{"formula": "tetragonal Sr2RuZnO6", "sg": "I4/m, no. 87", "xc": "MACE-MPA-0 (machine-learned potential)", "E_form [eV atom⁻¹]": -1.99}
{"formula": "La6Ga2NO", "sg": "Fm-3m", "xc": "r²SCAN", "E_form [eV atom⁻¹]": -1.29}
{"formula": "orthorhombic In3B2As5", "sg": "Imm2, no. 44", "xc": "PET-OMat-S+D3(BJ) (machine-learned potential)", "E_form [eV atom⁻¹]": 0.09}
{"formula": "tetragonal LaHfPd2", "sg": "P4/mmm, no. 123", "xc": "r2SCAN+SOC", "E_form [eV atom⁻¹]": -0.70}
{"formula": "tetragonal ordered Mg0.4Hg0.6Te", "sg": "I-4m2, no. 119", "xc": "r²SCAN", "E_form [eV atom⁻¹]": -0.53}
{"formula": "monoclinic CsRbCdBe2O4", "sg": "Cm, no. 8", "xc": "GGA-PBEsol", "E_form [eV atom⁻¹]": -1.78}
{"formula": "monoclinic Ba3Pt3Al2ZnIn3", "sg": "Cm, no. 8", "xc": "GGA-PBEsol", "E_form [eV atom⁻¹]": -0.61}
{"formula": "tetragonal BaSr3Pd", "sg": "I4mm, no. 107", "xc": "r²SCAN", "E_form [eV atom⁻¹]": -0.30}
{"formula": "rhombohedral Ca2OS", "sg": "R-3m, no. 166", "xc": "MACE-MPA-0 (machine-learned potential)", "E_form [eV atom⁻¹]": -2.50}
{"formula": "rhombohedral Pb4HgSTe4", "sg": "R3m, no. 160", "xc": "PET-OMAD-S (machine-learned potential)", "E_form [eV atom⁻¹]": -0.15}
{"formula": "MgCdO2", "sg": "R-3m", "xc": "RPA@r2SCAN", "E_form [eV atom⁻¹]": -2.11}
{"formula": "cubic ordered Mg0.5Zn0.5TlF3", "sg": "Fm-3m, no. 225", "xc": "DFT-LDA", "E_form [eV atom⁻¹]": -2.61}
{"formula": "tetragonal Sc4Au6CuAg", "sg": "I4mm, no. 107", "xc": "SCAN", "remark": "doubtful: it includes the strain energy of another functional's geometry", "E_form [eV atom⁻¹]": -0.88}
{"formula": "orthorhombic BaCaZnBi2", "sg": "Cmc2_1, no. 36", "xc": "PET-OMat-S (machine-learned potential)", "E_form [eV atom⁻¹]": -0.70}
{"formula": "cubic HfNiCuIn", "sg": "F-43m, no. 216", "xc": "BLYP", "E_form [eV atom⁻¹]": -0.20}
{"formula": "trigonal BaAl2SnO6", "sg": "P-3m1, no. 164", "xc": "SevenNet-0+D3(BJ) (machine-learned potential)", "E_form [eV atom⁻¹]": -2.41}
{"formula": "orthorhombic Ba2CdAs2", "sg": "Cmc2_1, no. 36", "xc": "r²SCAN", "E_form [eV atom⁻¹]": -1.16}
{"formula": "KInSe2", "sg": "P-3m1", "xc": "r²SCAN", "E_form [eV atom⁻¹]": -1.05}
{"formula": "SnCo3Ge2", "sg": "P6/mmm", "xc": "PET-OMat-S (machine-learned potential)", "E_form [eV atom⁻¹]": -0.22}
{"formula": "monoclinic CsRbHfCl2I4", "sg": "Cm, no. 8", "xc": "HSE", "E_form [eV atom⁻¹]": -1.68}
{"formula": "TiW2CN2", "sg": "P3m1", "xc": "BEEF-vdW", "E_form [eV atom⁻¹]": -0.50}
{"formula": "rhombohedral Sb4AlN5", "sg": "R3m, no. 160", "xc": "r2SCAN+D3(BJ)", "E_form [eV atom⁻¹]": 0.28}
{"formula": "orthorhombic Mg2CdPd3Zn2", "sg": "Immm, no. 71", "xc": "HSE", "E_form [eV atom⁻¹]": -0.63}
{"formula": "cubic ordered Mg0.25Zn0.75O", "sg": "P-43m, no. 215", "xc": "GGA-PBEsol", "E_form [eV atom⁻¹]": -1.76}
{"formula": "hexagonal CsBeSb", "sg": "P-6m2, no. 187", "xc": "rSCAN", "remark": "doubtful: it includes the strain energy of another functional's geometry", "E_form [eV atom⁻¹]": -0.31}
{"formula": "trigonal ZrMoNbN3", "sg": "P3m1, no. 156", "xc": "MACE-MPA-0 (machine-learned potential)", "E_form [eV atom⁻¹]": -0.93}
{"formula": "orthorhombic Ti2VAl2", "sg": "Amm2, no. 38", "xc": "AM05", "remark": "doubtful: it includes the strain energy of another functional's geometry", "E_form [eV atom⁻¹]": -0.25}
{"formula": "orthorhombic BaAu2SnSe4", "sg": "I222, no. 23", "xc": "HSE", "E_form [eV atom⁻¹]": -0.82}
{"formula": "cubic TiIr7", "sg": "Fm-3m, no. 225", "xc": "r2SCAN+rVV10", "E_form [eV atom⁻¹]": -0.41}
{"formula": "tetragonal ordered MgGe0.5Si0.5Sb2", "sg": "I-4, no. 82", "xc": "PET-OMat-S (machine-learned potential)", "E_form [eV atom⁻¹]": -0.04}
{"formula": "Ti3WN2", "sg": "Imma", "xc": "vdW-DF3-opt2", "E_form [eV atom⁻¹]": -1.20}
{"formula": "tetragonal SrMg2Zn2", "sg": "I4/mmm, no. 139", "xc": "MS-B86bl", "E_form [eV atom⁻¹]": -0.16}